Calculated properties

crystal & space group & theory & remark & orientationally averaged effective hole mass (harmonic average) [m0] \\
\hline
monoclinic Cu$_2$HfS$_3$ (copper hafnium sulfide) & #12 & r2SCAN & doubtful & 1.022 \\